Crystal & Space group & System & Theory & Remark & RPBE dissociative adsorption energy of H2S (adjacent fragments) [eV] \\
\hline
TmNiB4 & Pbam & (211) surface & RPBE & on (211), next to B and Tm & -2.10 \\